Relaxed structures from a DFT study of Ge at the coincidence interface of Cu(111) with two sheets of graphene

They can include metastable forms and reference structures, such as a clean host or a free molecule. Learned potentials proposed many of the starting structures, and made any amorphous part.

A periodic cell (Cu107Ge), relaxed in r2SCAN+rVV10:
108
Lattice="10.6787 0 0 0 10.6787 0 0 0 10.6787" pbc="T T T"
Cu 0.017 -0.001 0
Cu 3.539 0.001 0
Ge 7.121 -0.001 0.001
Cu 1.778 1.785 0
Cu 5.323 1.795 0
Cu 8.915 1.796 0
Cu 0.003 3.564 0
Cu 3.555 3.563 0
Cu 7.118 3.578 0
Cu 1.779 5.339 0
Cu 5.333 5.339 0
Cu 8.904 5.339 0
Cu 0.004 7.114 0
Cu 3.554 7.114 0
Cu 7.117 7.1 0.001
Cu 1.78 8.893 0
Cu 5.32 8.883 -0.001
Cu 8.915 8.882 0.001
Cu 1.779 0 1.785
Cu 5.322 0.001 1.796
Cu 0.004 1.784 1.785
Cu 3.553 1.784 1.784
Cu 7.119 1.796 1.797
Cu 1.778 3.562 1.782
Cu 5.336 3.563 1.784
Cu 8.902 3.565 1.783
Cu 0.002 5.34 1.782
Cu 3.557 5.339 1.783
Cu 7.118 5.34 1.785
Cu 1.78 7.116 1.782
Cu 5.334 7.114 1.783
Cu 8.902 7.114 1.784
Cu 0.006 8.894 1.784
Cu 3.554 8.896 1.784
Cu 7.117 8.882 1.796
Cu 8.916 10.677 1.799
Cu 0.005 -0.001 3.564
Cu 3.555 0 3.564
Cu 7.118 -0.001 3.579
Cu 1.78 1.782 3.562
Cu 5.335 1.784 3.565
Cu 8.903 1.784 3.566
Cu 0.002 3.563 3.562
Cu 3.556 3.563 3.562
Cu 7.119 3.564 3.564
Cu 1.779 5.339 3.561
Cu 5.336 5.34 3.562
Cu 8.9 5.34 3.562
Cu 0.003 7.116 3.562
Cu 3.556 7.116 3.562
Cu 7.118 7.115 3.563
Cu 1.78 8.896 3.563
Cu 5.334 8.895 3.565
Cu 8.902 8.894 3.565
Cu 1.78 0 5.34
Cu 5.333 0 5.34
Cu 8.903 -0.001 5.339
Cu 0.002 1.782 5.339
Cu 3.556 1.782 5.34
Cu 7.119 1.785 5.339
Cu 1.779 3.562 5.339
Cu 5.336 3.562 5.34
Cu 8.901 3.562 5.339
Cu 0.001 5.339 5.339
Cu 3.558 5.339 5.339
Cu 7.119 5.339 5.339
Cu 1.779 7.117 5.339
Cu 5.336 7.116 5.34
Cu 8.901 7.116 5.339
Cu 0.002 8.895 5.339
Cu 3.557 8.896 5.34
Cu 7.118 8.893 5.339
Cu 0.004 -0.001 7.114
Cu 3.555 0 7.116
Cu 7.118 0 7.1
Cu 1.779 1.783 7.117
Cu 5.335 1.784 7.114
Cu 8.902 1.784 7.113
Cu 0.003 3.563 7.117
Cu 3.556 3.562 7.116
Cu 7.119 3.564 7.115
Cu 1.78 5.339 7.117
Cu 5.336 5.339 7.117
Cu 8.9 5.339 7.117
Cu 0.003 7.116 7.116
Cu 3.556 7.116 7.117
Cu 7.118 7.115 7.115
Cu 1.779 8.896 7.116
Cu 5.335 8.895 7.115
Cu 8.902 8.894 7.114
Cu 1.778 0 8.894
Cu 5.324 0 8.884
Cu 8.915 -0.001 8.88
Cu 0.003 1.784 8.895
Cu 3.554 1.784 8.895
Cu 7.119 1.796 8.883
Cu 1.779 3.562 8.896
Cu 5.335 3.563 8.895
Cu 8.902 3.565 8.896
Cu 0.002 5.339 8.896
Cu 3.556 5.338 8.896
Cu 7.118 5.34 8.894
Cu 1.78 7.116 8.896
Cu 5.334 7.114 8.895
Cu 8.903 7.114 8.895
Cu 0.004 8.894 8.895
Cu 3.554 8.895 8.894
Cu 7.118 8.882 8.883

A periodic cell (Cu108Ge), relaxed in r2SCAN+rVV10:
109
Lattice="10.6787 0 0 0 10.6787 0 0 0 10.6787" pbc="T T T"
Cu 0.061 0.007 0.062
Cu 3.494 0.005 0.062
Cu 5.381 0.012 1.778
Cu 8.855 0.013 1.778
Ge 1.778 1.057 1.777
Cu 7.117 1.812 1.779
Cu 3.833 1.952 1.778
Cu 10.403 1.954 1.781
Cu 1.78 3.581 1.778
Cu 5.419 3.658 1.779
Cu 8.815 3.658 1.78
Cu 3.563 5.357 1.777
Cu 7.117 5.358 1.779
Cu 10.673 5.354 1.78
Cu 1.777 7.148 1.778
Cu 5.417 7.055 1.778
Cu 8.819 7.053 1.778
Cu 3.829 8.757 1.777
Cu 10.404 8.758 1.777
Cu 7.119 8.896 1.778
Cu 1.778 9.608 1.78
Cu 0.063 0.005 3.495
Cu 3.494 0.003 3.494
Cu 7.119 0.015 3.57
Cu 5.376 1.798 3.601
Cu 8.859 1.798 3.602
Cu 3.595 3.617 3.595
Cu 7.117 3.584 3.592
Cu 10.64 3.616 3.597
Cu 1.778 5.356 3.563
Cu 5.359 5.361 3.587
Cu 8.877 5.361 3.588
Cu 3.587 7.104 3.588
Cu 7.118 7.135 3.589
Cu 10.647 7.106 3.589
Cu 5.373 8.915 3.596
Cu 8.864 8.915 3.599
Cu 1.777 1.951 3.832
Cu 1.778 8.759 3.831
Cu 5.328 0.016 5.328
Cu 8.908 0.016 5.329
Cu 1.778 0.012 5.382
Cu 3.599 1.799 5.377
Cu 7.117 1.786 5.358
Cu 10.637 1.799 5.379
Cu 5.358 3.579 5.358
Cu 8.876 3.579 5.359
Cu 1.779 3.656 5.42
Cu 3.587 5.36 5.359
Cu 7.117 5.36 5.358
Cu 10.648 5.36 5.359
Cu 1.778 7.055 5.417
Cu 5.356 7.139 5.356
Cu 8.88 7.138 5.357
Cu 3.597 8.916 5.373
Cu 7.118 8.926 5.357
Cu 10.637 8.915 5.374
Cu 3.568 0.015 7.117
Cu 7.118 0.016 7.118
Cu 10.666 0.017 7.118
Cu 1.779 1.812 7.117
Cu 5.358 1.785 7.117
Cu 8.878 1.786 7.117
Cu 3.591 3.584 7.117
Cu 7.117 3.572 7.117
Cu 10.645 3.584 7.118
Cu 1.779 5.357 7.117
Cu 5.358 5.36 7.118
Cu 8.878 5.359 7.118
Cu 3.589 7.135 7.117
Cu 7.118 7.144 7.118
Cu 10.647 7.134 7.119
Cu 1.777 8.897 7.118
Cu 5.358 8.926 7.118
Cu 8.878 8.927 7.118
Cu 1.78 3.656 8.815
Cu 1.778 7.054 8.818
Cu 1.778 0.015 8.854
Cu 5.327 0.017 8.906
Cu 8.908 0.018 8.908
Cu 3.599 1.799 8.857
Cu 7.117 1.787 8.877
Cu 10.636 1.799 8.858
Cu 5.358 3.579 8.876
Cu 8.877 3.578 8.877
Cu 3.587 5.36 8.875
Cu 7.118 5.359 8.877
Cu 10.649 5.358 8.876
Cu 5.357 7.138 8.879
Cu 8.88 7.137 8.88
Cu 3.598 8.916 8.863
Cu 7.118 8.927 8.878
Cu 10.637 8.915 8.863
Cu 1.779 1.953 10.403
Cu 1.778 8.759 10.404
Cu 5.377 1.799 10.635
Cu 8.859 1.8 10.636
Cu 3.596 3.616 10.639
Cu 7.117 3.584 10.644
Cu 10.642 3.616 10.641
Cu 5.358 5.36 10.647
Cu 8.877 5.359 10.649
Cu 3.588 7.105 10.645
Cu 7.118 7.134 10.646
Cu 10.647 7.102 10.647
Cu 5.373 8.915 10.637
Cu 8.863 8.915 10.636
Cu 7.118 0.017 10.665
Cu 1.779 5.354 10.673

A periodic cell (C52Cu83Ge), relaxed in r2SCAN+rVV10 with the first 38 atoms held:
136
Lattice="7.5521 4.3602 0 -7.5521 4.3602 0 0 0 22.0995" pbc="T T T"
C -0.976 0.972 15.995
C 1.734 1.643 15.992
C 3.09 1.979 15.993
C -0.589 2.314 15.988
C 0.766 2.649 15.987
C -2.912 2.985 15.992
C -1.557 3.321 15.987
C 3.477 3.32 15.992
C -5.236 3.655 15.992
C 4.833 3.656 15.995
C -3.881 3.991 15.993
C 1.154 3.991 15.98
C 2.509 4.326 15.987
C -6.204 4.662 15.993
C -1.17 4.662 15.98
C 0.186 4.997 15.978
C 5.22 4.997 15.995
C -3.493 5.333 15.992
C -2.138 5.668 15.987
C 2.897 5.668 15.988
C 4.252 6.003 15.995
C 0.573 6.339 15.98
C 1.929 6.674 15.987
C -1.75 7.01 15.988
C -0.395 7.345 15.987
C -0.008 8.686 15.992
Cu -1.072 1.363 19.25
Cu 5.219 3.543 19.25
Cu 3.962 5.725 19.25
Cu 1.446 1.365 19.251
Cu -4.851 3.544 19.251
Cu -2.331 3.541 19.253
Cu 0.188 3.544 19.256
Cu 2.705 3.545 19.253
Cu -3.59 5.722 19.251
Cu -1.074 5.722 19.256
Cu 1.443 5.726 19.256
Cu 0.183 7.905 19.253
Cu -2.327 2.092 1.222
Cu 0.192 2.092 1.227
Cu 2.707 2.087 1.227
Cu -6.107 4.273 1.228
Cu -3.588 4.27 1.226
Cu -1.068 4.273 1.228
Cu 1.448 4.271 1.226
Cu 3.965 4.269 1.223
Cu 6.482 4.271 1.225
Cu -2.328 6.448 1.228
Cu 0.186 6.453 1.228
Cu 2.704 6.452 1.224
Cu -1.065 1.366 3.272
Cu 1.449 1.365 3.284
Cu -4.848 3.546 3.273
Cu -2.324 3.546 3.273
Cu 0.193 3.546 3.28
Cu 2.708 3.542 3.273
Cu 5.225 3.541 3.273
Cu -3.585 5.721 3.281
Cu -1.067 5.724 3.284
Cu 1.447 5.726 3.273
Cu 3.967 5.724 3.265
Cu 0.188 7.906 3.28
Cu 0.186 0.636 5.334
Cu -3.59 2.817 5.309
Cu -1.071 2.815 5.33
Cu 1.446 2.814 5.335
Cu 3.963 2.812 5.329
Cu -4.849 4.993 5.334
Cu -2.33 4.993 5.335
Cu 0.186 4.995 5.335
Cu 2.701 4.993 5.309
Cu 5.224 4.993 5.308
Cu -1.074 7.174 5.334
Cu 1.442 7.176 5.33
Cu -2.334 2.085 7.352
Cu 0.186 2.088 7.382
Cu 2.708 2.094 7.383
Cu -6.101 4.266 7.383
Cu -3.589 4.27 7.37
Cu -1.072 4.265 7.384
Cu 1.447 4.268 7.37
Cu 3.966 4.274 7.354
Cu 6.484 4.267 7.367
Cu 0.194 6.447 7.384
Cu 2.711 6.446 7.355
Cu -2.329 6.452 7.383
Cu -1.064 1.363 9.415
Cu 1.45 1.365 9.414
Cu -4.848 3.548 9.422
Cu -2.327 3.545 9.419
Cu 0.193 3.544 9.409
Cu 2.708 3.537 9.421
Cu 5.231 3.536 9.418
Cu -3.584 5.719 9.411
Cu -1.067 5.721 9.414
Cu 1.445 5.722 9.422
Cu 0.19 7.905 9.409
Ge 3.967 5.721 9.529
C -0.026 0.021 12.712
C 0.361 1.363 12.708
C 1.717 1.698 12.697
C -0.607 2.369 12.718
C -4.286 2.705 12.749
C -2.93 3.04 12.744
C 2.104 3.04 12.708
C 3.459 3.376 12.731
C -5.254 3.711 12.716
C -0.219 3.711 12.701
C 1.136 4.047 12.707
C 6.17 4.046 12.731
C -2.543 4.381 12.712
C -1.188 4.717 12.7
C -4.867 5.052 12.703
C -3.512 5.388 12.703
C 1.524 5.388 12.723
C -0.801 6.059 12.696
C 0.555 6.394 12.706
C -3.125 6.73 12.712
C -1.769 7.065 12.712
C 0.942 7.735 12.707
C -1.962 2.034 12.75
C 3.847 4.717 12.766
C 5.203 5.053 12.763
C 2.879 5.724 12.759
Cu 0.184 0.638 21.281
Cu -3.592 2.815 21.281
Cu -1.072 2.817 21.283
Cu 1.447 2.816 21.282
Cu 3.961 2.813 21.282
Cu -4.851 4.995 21.281
Cu -2.333 4.994 21.283
Cu 0.186 4.997 21.285
Cu 2.704 4.997 21.282
Cu 5.22 4.996 21.28
Cu -1.076 7.176 21.282
Cu 1.441 7.178 21.284

A periodic cell (C52Cu83Ge), relaxed in r2SCAN+rVV10 with the first 38 atoms held:
136
Lattice="7.5521 4.3602 0 -7.5521 4.3602 0 0 0 22.0995" pbc="T T T"
C -0.976 0.972 15.995
C 1.734 1.643 15.992
C 3.09 1.979 15.993
C -0.589 2.314 15.988
C 0.766 2.649 15.987
C -2.912 2.985 15.992
C -1.557 3.321 15.987
C 3.477 3.32 15.992
C -5.236 3.655 15.992
C 4.833 3.656 15.995
C -3.881 3.991 15.993
C 1.154 3.991 15.98
C 2.509 4.326 15.987
C -6.204 4.662 15.993
C -1.17 4.662 15.98
C 0.186 4.997 15.978
C 5.22 4.997 15.995
C -3.493 5.333 15.992
C -2.138 5.668 15.987
C 2.897 5.668 15.988
C 4.252 6.003 15.995
C 0.573 6.339 15.98
C 1.929 6.674 15.987
C -1.75 7.01 15.988
C -0.395 7.345 15.987
C -0.008 8.686 15.992
Cu -1.072 1.363 19.25
Cu 5.219 3.543 19.25
Cu 3.962 5.725 19.25
Cu 1.446 1.365 19.251
Cu -4.851 3.544 19.251
Cu -2.331 3.541 19.253
Cu 0.188 3.544 19.256
Cu 2.705 3.545 19.253
Cu -3.59 5.722 19.251
Cu -1.074 5.722 19.256
Cu 1.443 5.726 19.256
Cu 0.183 7.905 19.253
Cu -2.329 2.093 1.225
Cu 0.187 2.094 1.228
Cu 2.707 2.092 1.226
Cu -6.106 4.274 1.224
Cu -3.585 4.274 1.223
Cu -1.067 4.273 1.228
Cu 1.449 4.27 1.229
Cu 3.966 4.27 1.227
Cu 6.48 4.275 1.227
Cu -2.326 6.455 1.227
Cu 0.189 6.453 1.226
Cu 2.706 6.451 1.224
Cu -1.07 1.369 3.28
Cu 1.447 1.369 3.274
Cu -4.844 3.548 3.266
Cu -2.323 3.549 3.274
Cu 0.191 3.548 3.285
Cu 2.709 3.545 3.281
Cu 5.227 3.547 3.284
Cu -3.582 5.729 3.274
Cu -1.065 5.729 3.281
Cu 1.45 5.725 3.274
Cu 3.967 5.724 3.273
Cu 0.189 7.909 3.273
Cu 0.185 0.64 5.329
Cu -3.587 2.817 5.31
Cu -1.071 2.82 5.335
Cu 1.446 2.818 5.336
Cu 3.965 2.817 5.335
Cu -4.847 5.002 5.31
Cu -2.328 4.999 5.331
Cu 0.188 4.997 5.337
Cu 2.704 4.996 5.33
Cu 5.22 4.998 5.334
Cu -1.072 7.179 5.335
Cu 1.443 7.177 5.31
Cu -2.327 2.092 7.368
Cu 0.194 2.092 7.384
Cu 2.707 2.095 7.371
Cu -6.098 4.272 7.356
Cu -3.592 4.27 7.355
Cu -1.073 4.273 7.385
Cu 1.45 4.28 7.386
Cu 3.965 4.277 7.381
Cu 6.489 4.272 7.381
Cu -2.33 6.449 7.384
Cu 0.19 6.453 7.372
Cu 2.707 6.46 7.356
Cu -1.069 1.371 9.406
Cu 1.448 1.375 9.424
Cu -2.325 3.548 9.422
Cu 0.191 3.55 9.415
Cu 2.711 3.544 9.41
Cu 5.23 3.546 9.41
Cu -3.58 5.73 9.423
Cu -1.063 5.73 9.41
Cu 1.45 5.725 9.427
Cu 3.97 5.72 9.417
Cu 0.19 7.912 9.421
Ge -4.843 3.549 9.536
C 0.368 1.327 12.714
C 1.723 1.663 12.72
C -1.956 1.999 12.723
C -0.6 2.334 12.707
C -2.924 3.005 12.74
C 2.11 3.005 12.705
C 3.465 3.341 12.71
C -0.213 3.676 12.697
C 1.142 4.011 12.697
C 6.176 4.011 12.713
C -2.537 4.346 12.721
C -1.182 4.682 12.7
C 3.853 4.683 12.72
C -4.861 5.017 12.746
C 5.209 5.018 12.721
C -3.506 5.353 12.726
C 1.53 5.353 12.712
C 2.885 5.689 12.736
C -0.795 6.024 12.701
C 0.561 6.359 12.716
C -3.119 6.695 12.709
C -1.763 7.03 12.707
C 0.948 7.7 12.741
C -0.02 8.706 12.723
C -4.279 2.67 12.76
C -5.248 3.676 12.762
Cu 0.184 0.638 21.282
Cu -3.592 2.817 21.282
Cu -1.075 2.818 21.282
Cu 1.444 2.816 21.283
Cu 3.962 2.815 21.281
Cu -4.85 4.997 21.282
Cu -2.331 4.997 21.284
Cu 0.187 4.998 21.285
Cu 2.703 4.995 21.283
Cu 5.218 4.997 21.279
Cu -1.073 7.179 21.282
Cu 1.444 7.179 21.283

A periodic cell (C52Cu83Ge), relaxed in r2SCAN+rVV10 with the first 38 atoms held:
136
Lattice="7.5521 4.3602 0 -7.5521 4.3602 0 0 0 22.0995" pbc="T T T"
C -0.976 0.972 15.995
C 1.734 1.643 15.992
C 3.09 1.979 15.993
C -0.589 2.314 15.988
C 0.766 2.649 15.987
C -2.912 2.985 15.992
C -1.557 3.321 15.987
C 3.477 3.32 15.992
C -5.236 3.655 15.992
C 4.833 3.656 15.995
C -3.881 3.991 15.993
C 1.154 3.991 15.98
C 2.509 4.326 15.987
C -6.204 4.662 15.993
C -1.17 4.662 15.98
C 0.186 4.997 15.978
C 5.22 4.997 15.995
C -3.493 5.333 15.992
C -2.138 5.668 15.987
C 2.897 5.668 15.988
C 4.252 6.003 15.995
C 0.573 6.339 15.98
C 1.929 6.674 15.987
C -1.75 7.01 15.988
C -0.395 7.345 15.987
C -0.008 8.686 15.992
Cu -1.072 1.363 19.25
Cu 5.219 3.543 19.25
Cu 3.962 5.725 19.25
Cu 1.446 1.365 19.251
Cu -4.851 3.544 19.251
Cu -2.331 3.541 19.253
Cu 0.188 3.544 19.256
Cu 2.705 3.545 19.253
Cu -3.59 5.722 19.251
Cu -1.074 5.722 19.256
Cu 1.443 5.726 19.256
Cu 0.183 7.905 19.253
Cu -2.326 2.096 1.227
Cu 0.193 2.094 1.226
Cu 2.713 2.097 1.227
Cu -6.098 4.276 1.223
Cu -3.58 4.275 1.227
Cu -1.065 4.271 1.229
Cu 1.453 4.272 1.229
Cu 3.967 4.276 1.227
Cu 6.485 4.276 1.223
Cu -2.324 6.454 1.226
Cu 0.193 6.453 1.225
Cu 2.71 6.455 1.226
Cu -1.065 1.372 3.273
Cu 1.459 1.372 3.273
Cu 0.198 3.547 3.282
Cu 2.716 3.55 3.284
Cu -4.835 3.552 3.273
Cu -2.32 3.551 3.284
Cu 5.23 3.551 3.273
Cu -3.576 5.731 3.28
Cu -1.061 5.727 3.274
Cu 1.456 5.727 3.274
Cu 3.971 5.731 3.28
Cu 0.197 7.911 3.266
Cu 0.196 0.645 5.31
Cu -3.581 2.824 5.334
Cu -1.064 2.821 5.335
Cu 1.456 2.821 5.335
Cu 3.971 2.822 5.335
Cu -4.838 5.003 5.33
Cu -2.321 5.001 5.336
Cu 0.196 5 5.331
Cu 2.711 5.002 5.335
Cu 5.228 5.003 5.328
Cu -1.066 7.181 5.31
Cu 1.456 7.182 5.311
Cu -2.314 2.096 7.381
Cu 0.2 2.101 7.371
Cu 2.715 2.094 7.384
Cu -6.099 4.276 7.355
Cu -3.581 4.277 7.383
Cu -1.057 4.285 7.385
Cu 1.459 4.282 7.384
Cu 3.982 4.276 7.382
Cu 6.5 4.276 7.354
Cu -2.317 6.457 7.371
Cu 0.201 6.464 7.357
Cu 2.718 6.457 7.369
Cu -1.057 1.383 9.418
Cu 1.466 1.378 9.425
Cu -4.828 3.553 9.42
Cu -2.316 3.555 9.412
Cu 0.205 3.553 9.412
Cu 2.725 3.551 9.413
Cu 5.239 3.554 9.42
Cu -3.568 5.734 9.41
Cu -1.054 5.732 9.427
Cu 1.467 5.727 9.423
Cu 3.978 5.734 9.405
Ge 0.208 7.917 9.535
C 0.286 1.276 12.737
C 1.641 1.612 12.712
C -2.037 1.948 12.719
C -0.682 2.283 12.718
C -4.361 2.619 12.718
C -3.005 2.954 12.708
C 2.029 2.954 12.698
C 3.384 3.29 12.704
C -5.329 3.625 12.734
C -0.294 3.624 12.703
C 1.061 3.96 12.702
C -2.618 4.296 12.701
C -1.262 4.631 12.704
C 3.772 4.631 12.713
C -4.942 4.966 12.713
C 5.127 4.966 12.73
C -3.586 5.302 12.7
C 1.448 5.302 12.715
C 2.804 5.638 12.715
C -0.875 5.973 12.724
C 0.48 6.308 12.741
C -3.2 6.644 12.706
C -1.844 6.979 12.729
C 6.095 3.96 12.75
C 0.867 7.649 12.759
C -0.101 8.656 12.763
Cu 0.188 0.638 21.282
Cu -3.591 2.819 21.281
Cu -1.073 2.816 21.282
Cu 1.448 2.816 21.283
Cu 3.965 2.818 21.281
Cu -4.845 4.999 21.282
Cu -2.329 4.998 21.283
Cu 0.187 4.996 21.286
Cu 2.703 4.998 21.282
Cu 5.22 4.998 21.28
Cu -1.071 7.179 21.283
Cu 1.445 7.179 21.283

A periodic cell (C52Cu83Ge), relaxed in r2SCAN+rVV10 with the first 38 atoms held:
136
Lattice="7.5521 4.3602 0 -7.5521 4.3602 0 0 0 22.0995" pbc="T T T"
C -0.976 0.972 15.995
C 1.734 1.643 15.992
C 3.09 1.979 15.993
C -0.589 2.314 15.988
C 0.766 2.649 15.987
C -2.912 2.985 15.992
C -1.557 3.321 15.987
C 3.477 3.32 15.992
C -5.236 3.655 15.992
C 4.833 3.656 15.995
C -3.881 3.991 15.993
C 1.154 3.991 15.98
C 2.509 4.326 15.987
C -6.204 4.662 15.993
C -1.17 4.662 15.98
C 0.186 4.997 15.978
C 5.22 4.997 15.995
C -3.493 5.333 15.992
C -2.138 5.668 15.987
C 2.897 5.668 15.988
C 4.252 6.003 15.995
C 0.573 6.339 15.98
C 1.929 6.674 15.987
C -1.75 7.01 15.988
C -0.395 7.345 15.987
C -0.008 8.686 15.992
Cu -1.072 1.363 19.25
Cu 5.219 3.543 19.25
Cu 3.962 5.725 19.25
Cu 1.446 1.365 19.251
Cu -4.851 3.544 19.251
Cu -2.331 3.541 19.253
Cu 0.188 3.544 19.256
Cu 2.705 3.545 19.253
Cu -3.59 5.722 19.251
Cu -1.074 5.722 19.256
Cu 1.443 5.726 19.256
Cu 0.183 7.905 19.253
Cu -2.328 2.095 1.225
Cu 0.189 2.094 1.224
Cu 2.707 2.095 1.226
Cu -6.104 4.274 1.228
Cu -3.59 4.277 1.228
Cu -1.071 4.276 1.225
Cu 1.45 4.277 1.224
Cu 3.969 4.276 1.226
Cu 6.483 4.273 1.227
Cu -2.33 6.457 1.228
Cu 0.189 6.455 1.227
Cu 2.709 6.458 1.227
Cu -1.067 1.369 3.272
Cu 1.45 1.368 3.274
Cu -4.843 3.551 3.284
Cu -2.329 3.552 3.273
Cu 0.192 3.552 3.266
Cu 2.712 3.553 3.274
Cu 5.226 3.552 3.284
Cu -3.587 5.732 3.281
Cu -1.07 5.733 3.275
Cu 1.453 5.733 3.274
Cu 3.97 5.733 3.28
Cu 0.191 7.909 3.281
Cu 0.188 0.641 5.329
Cu -3.59 2.825 5.335
Cu -1.073 2.822 5.309
Cu 1.45 2.823 5.311
Cu 3.964 2.825 5.335
Cu -4.849 5.003 5.336
Cu -2.332 5.004 5.33
Cu 0.188 5.006 5.312
Cu 2.706 5.005 5.33
Cu 5.223 5.003 5.334
Cu -1.072 7.182 5.335
Cu 1.447 7.183 5.336
Cu -2.328 2.1 7.368
Cu 0.192 2.107 7.355
Cu 2.709 2.098 7.371
Cu -6.104 4.286 7.385
Cu -3.581 4.278 7.384
Cu -1.063 4.277 7.357
Cu 1.444 4.277 7.356
Cu 3.962 4.279 7.381
Cu 6.486 4.286 7.381
Cu -2.323 6.456 7.384
Cu 0.189 6.462 7.372
Cu 2.704 6.457 7.383
Cu -1.068 1.375 9.417
Cu 1.454 1.375 9.427
Cu -4.844 3.555 9.415
Cu -2.332 3.556 9.423
Cu 2.718 3.554 9.42
Cu 5.23 3.556 9.409
Cu -3.584 5.735 9.412
Cu -1.067 5.741 9.425
Cu 1.453 5.739 9.423
Cu 3.97 5.736 9.404
Cu 0.194 7.916 9.41
Ge 0.194 3.558 9.536
C 0.341 1.32 12.734
C 1.697 1.656 12.724
C -1.982 1.991 12.736
C -4.306 2.662 12.707
C -2.95 2.997 12.719
C 2.084 2.997 12.738
C 3.439 3.333 12.719
C -5.274 3.668 12.701
C 6.15 4.003 12.716
C -2.563 4.339 12.719
C 7.506 4.338 12.715
C -1.208 4.674 12.742
C 3.827 4.674 12.72
C -4.887 5.01 12.703
C 5.183 5.009 12.723
C -3.531 5.345 12.705
C 1.503 5.345 12.732
C 2.859 5.681 12.719
C -0.821 6.015 12.72
C 0.535 6.351 12.717
C -3.145 6.687 12.709
C -1.789 7.022 12.71
C 0.922 7.692 12.704
C -0.627 2.326 12.756
C -0.239 3.668 12.764
C 1.116 4.003 12.758
Cu 0.185 0.637 21.282
Cu -3.59 2.819 21.281
Cu -1.073 2.818 21.283
Cu 1.445 2.818 21.283
Cu 3.961 2.819 21.281
Cu -4.851 4.998 21.281
Cu -2.335 4.998 21.284
Cu 0.185 4.998 21.285
Cu 2.705 5 21.283
Cu 5.222 4.999 21.279
Cu -1.075 7.178 21.282
Cu 1.444 7.178 21.283

A periodic cell (C52Cu83Ge), relaxed in r2SCAN+rVV10 with the first 38 atoms held:
136
Lattice="7.5521 4.3602 0 -7.5521 4.3602 0 0 0 22.0995" pbc="T T T"
C -0.976 0.972 15.995
C 1.734 1.643 15.992
C 3.09 1.979 15.993
C -0.589 2.314 15.988
C 0.766 2.649 15.987
C -2.912 2.985 15.992
C -1.557 3.321 15.987
C 3.477 3.32 15.992
C -5.236 3.655 15.992
C 4.833 3.656 15.995
C -3.881 3.991 15.993
C 1.154 3.991 15.98
C 2.509 4.326 15.987
C -6.204 4.662 15.993
C -1.17 4.662 15.98
C 0.186 4.997 15.978
C 5.22 4.997 15.995
C -3.493 5.333 15.992
C -2.138 5.668 15.987
C 2.897 5.668 15.988
C 4.252 6.003 15.995
C 0.573 6.339 15.98
C 1.929 6.674 15.987
C -1.75 7.01 15.988
C -0.395 7.345 15.987
C -0.008 8.686 15.992
Cu -1.072 1.363 19.25
Cu 5.219 3.543 19.25
Cu 3.962 5.725 19.25
Cu 1.446 1.365 19.251
Cu -4.851 3.544 19.251
Cu -2.331 3.541 19.253
Cu 0.188 3.544 19.256
Cu 2.705 3.545 19.253
Cu -3.59 5.722 19.251
Cu -1.074 5.722 19.256
Cu 1.443 5.726 19.256
Cu 0.183 7.905 19.253
Cu -2.325 2.095 1.229
Cu 0.192 2.095 1.23
Cu 2.709 2.091 1.231
Cu -6.103 4.274 1.229
Cu -3.583 4.273 1.229
Cu -1.066 4.274 1.232
Cu 1.451 4.274 1.23
Cu 3.967 4.273 1.228
Cu 6.483 4.275 1.23
Cu -2.325 6.453 1.23
Cu 0.192 6.454 1.23
Cu 2.71 6.455 1.224
Cu -1.062 1.372 3.283
Cu 1.454 1.367 3.283
Cu 0.199 3.549 3.284
Cu 2.714 3.544 3.282
Cu 5.228 3.55 3.283
Cu -4.839 3.551 3.277
Cu -2.317 3.552 3.283
Cu -3.577 5.729 3.284
Cu -1.062 5.732 3.284
Cu 1.455 5.73 3.278
Cu 3.973 5.73 3.276
Cu 0.191 7.913 3.282
Cu 0.19 0.645 5.341
Cu -3.57 2.829 5.317
Cu -1.061 2.824 5.341
Cu 1.452 2.817 5.342
Cu 3.971 2.816 5.341
Cu -4.841 5.011 5.331
Cu -2.319 5.003 5.341
Cu 0.185 4.997 5.331
Cu 2.71 4.987 5.317
Cu 5.237 4.997 5.33
Cu -1.069 7.183 5.341
Cu 1.439 7.189 5.318
Cu -2.304 2.099 7.39
Cu 0.198 2.098 7.397
Cu 2.715 2.095 7.4
Cu -6.107 4.291 7.393
Cu -3.569 4.29 7.393
Cu -1.062 4.276 7.402
Cu 1.448 4.26 7.393
Cu 3.979 4.26 7.39
Cu 6.49 4.278 7.397
Cu -2.32 6.455 7.398
Cu 0.178 6.458 7.394
Ge 2.713 6.457 7.381
Cu -1.062 1.372 9.432
Cu 1.457 1.373 9.437
Cu 5.235 3.549 9.432
Cu 0.196 3.553 9.44
Cu -3.578 5.728 9.438
Cu -1.06 5.728 9.441
Cu 2.717 3.543 9.453
Cu -4.84 3.56 9.461
Cu -2.318 3.553 9.457
Cu 1.447 5.724 9.462
Cu 3.981 5.723 9.455
Cu 0.193 7.915 9.453
C 0.298 1.317 12.7
C 1.654 1.652 12.694
C -2.025 1.988 12.716
C -0.67 2.323 12.705
C -4.349 2.659 12.716
C -2.993 2.994 12.714
C 2.041 2.994 12.697
C 3.396 3.33 12.703
C -5.317 3.665 12.706
C -0.282 3.665 12.699
C 1.073 4 12.7
C 6.107 4 12.708
C -2.606 4.335 12.701
C 7.463 4.335 12.704
C -1.251 4.671 12.699
C 3.784 4.672 12.716
C -4.93 5.006 12.698
C 5.139 5.007 12.718
C -3.575 5.342 12.696
C 1.46 5.342 12.707
C 2.816 5.678 12.718
C -0.864 6.012 12.698
C 0.492 6.348 12.704
C -3.188 6.684 12.698
C -1.832 7.019 12.701
C 0.879 7.689 12.704
Cu 0.185 0.638 21.284
Cu -3.59 2.818 21.282
Cu -1.072 2.817 21.285
Cu 1.446 2.816 21.286
Cu 3.962 2.816 21.284
Cu -4.849 4.996 21.284
Cu -2.331 4.997 21.285
Cu 0.186 4.997 21.287
Cu 2.703 4.997 21.284
Cu 5.22 4.997 21.283
Cu -1.074 7.179 21.285
Cu 1.443 7.178 21.284
